Compound & Symmetry & Method & Lowest zone-centre optic mode frequency (negative when imaginary) [cm^-1] \\
\hline
InScGe2O7 & C2 & HSE & 68.03 \\